DFT results

| formula | case | method | remark | dissociation energy at 0 K [eV] |
|---|---|---|---|---|
| gas-phase dissociation i-C3F7⁻ → CF3CF + CF3⁻ | parent molecule: heptafluoroisopropyl radical | ωB97M-V//ωB97X-D3(BJ) | not checked against measurements | 4.48 |